r2SCAN meta-GGA predicts that KF3 [R-3m] (remark: doubtful) has an average electron effective mass of 2.86 m0.